Calculated properties

ε-V4Ag2O11
functional: r²SCAN+D4
calculated minimum direct energy gap: 0.96 eV

SnIn2ZnSr (No. 107)
functional: r2SCAN
rigidity modulus: 21 GPa
modulus of elasticity in tension: 54 GPa

Pt3NiSi4 (No. 11)
functional: r2SCAN
D_calc: 10.97 g/cc
energy relative to the most stable decomposition products: 5 meV per atom
energy of cohesion: 5.68 eV atom⁻¹
DOS(E_F): 0.25 per eV per atom

Al4MgSm (No. 216)
functional: r2SCAN
remark: 4f moments left out
net magnetic moment μ: 0.00 μ_B/atom

TiCu2Ag2S4 (No. 121)
functional: full matrix elements in PBEsol, on HSE06's bands
electron mobility μ_e (full matrix elements): 49 cm²/Vs

Li2SbF5 (No. 8)
functional: r²SCAN, without spin-orbit coupling, at 300 K
electron density-of-states effective mass: 1.76 m0
DOS effective mass m_d* for holes: 4.27 m0

Er6Ni2Sn (Immm)
functional: r2SCAN
rigidity modulus: 29 GPa
modulus of elasticity in tension: 75 GPa

Zr3Y2Si4 (No. 14)
functional: r²SCAN, from the optical spectrum
intraband plasma frequency: 2.17 eV

Ti2Cr4O9 (No. 9)
functional: r²SCAN+U
K_0: 214 GPa

α-Al2O3
functional: r2SCAN
D_calc: 3.99 g/cc
energy relative to the most stable decomposition products: -314 meV per atom
energy of cohesion: 6.45 eV atom⁻¹
experiment: density 3.98 g/cm³ (sapphire, 293 K), cohesive energy 731 kcal/mol, or 6.34 eV per atom (corundum)

BiDy3O4Cl4 (No. 99)
functional: r²SCAN+rVV10
formation energy from the elements: -3.03 eV atom⁻¹

(101) TaRb2F7 surface (No. 59)
functional: r2SCAN
γ_surf: 0.16 J/m^2

La2Pd2O5 (P42/m)
functional: r2SCAN
calculated E_g: 1.47 eV

ordered Hf0.75Zr0.25N (No. 166), spin-orbit: if heavy
functional: the bands' velocities (r²SCAN, with PBEsol's spin-orbit correction)
r²SCAN intraband plasma frequency with spin-orbit coupling correction, if any: 7.89 eV

NiAs2O6 (No. 162)
functional: r2SCAN
D_calc: 5.79 g/cc
energy relative to the most stable decomposition products: -47 meV per atom
energy of cohesion: 4.36 eV atom⁻¹

ZrCaO3 (No. 161)
functional: r2SCAN
r2SCAN phonon thermal conductivity in the a direction at 600 K from Boltzmann transport theory: 4.47 W/m-K
r2SCAN lattice thermal conductivity κ_L in the b direction at 600 K from the phonon Boltzmann equation: 4.47 W/m-K
c-axis phonon thermal conductivity κ_ph at T = 600 K (Boltzmann transport equation, r²SCAN meta-GGA): 4.19 W/m-K
Λ_50 at 600 K (phonon BTE, r2SCAN): 18.6 nm
Tr(κ_L)/3 of the isotopically pure material at 600 K (BTE, r2SCAN functional): 4.39 W/m-K
relative weight of four-phonon processes in the scattering of heat-conducting phonons at 600 K (r2SCAN Boltzmann transport): 8.8 %

SnInSc (No. 63)
functional: r²SCAN+rVV10
degree of current spin polarization (negative when minority-spin dominated): 0.00 %
root-mean-square Fermi speed ⟨v_F²⟩^(1/2): 5.97 10⁵ m/s
smallest principal plasma frequency: 4.02 eV
ρ × λ: 15.0 10⁻¹⁶ Ω m²
best-axis ρλ product: 10.4 10⁻¹⁶ Ω m²
ρ_0λ along the worst transport axis: 19.2 10⁻¹⁶ Ω m²

ordered Hg0.5Cd0.5O (No. 12)
functional: r²SCAN+rVV10
D_calc: 9.49 g/cc
energy relative to the most stable decomposition products: -14 meV per atom
energy of cohesion: 2.81 eV atom⁻¹

(01-11) Fe5Si surface (No. 164)
functional: r2SCAN
vacuum work function: 4.00 eV

CdCu2O4 (No. 88)
functional: r²SCANh
low-frequency dielectric constant: 11.9

(100) BiPd2Ba surface (No. 62)
functional: r2SCAN
vacuum work function: 2.44 eV

BaGa2GeSe6 (P1)
functional: r2SCAN
mean atomic volume: 27.3 Å³ per atom

Al2FeO4 (No. 141)
functional: Boltzmann equation in r²SCAN+U
remark: without scattering by spins
κ_L,max/κ_L,min at 300 K from the r²SCAN+U phonon BTE: 1.18
lowest directional κ_L at 300 K (r2SCAN+U, phonon BTE): 13.40 W/m-K
average lattice thermal conductivity at 300 K (r2SCAN+U): 15.0 W/m-K

Ba3Mg3TeO14P2 (No. 150)
functional: HSE06
calculated minimum direct energy gap: 5.55 eV
calculated E_g (with SOC): 5.55 eV
D_calc: 4.47 g/cc
energy relative to the most stable decomposition products: 1 meV per atom

AgS2 (No. 205)
functional: r2SCAN
K_0: 65 GPa

AlAgGeTe4 (No. 82)
functional: r²SCAN+rVV10
K_0: 34 GPa

Li5Sn (P6/mmm)
functional: r2SCAN
formation energy from the elements: -0.31 eV atom⁻¹

alpha-La2S3
functional: DD-r²SCANH with spin-orbit coupling
calculated E_g: 2.02 eV
experiment: La2S3 (phase not stated): band gap 2.8 eV

RhFeMn6 (No. 123)
functional: r2SCAN
rigidity modulus: 78 GPa
modulus of elasticity in tension: 191 GPa

microcline (AlKSi3O8)
functional: HSE06
mean atomic volume: 14.1 Å³ per atom

(102) MoBi6O12 surface (No. 4)
functional: r2SCAN
γ_surf: 0.42 J/m^2

(101) IrScGe surface (No. 62)
functional: r2SCAN
γ_surf: 1.60 J/m^2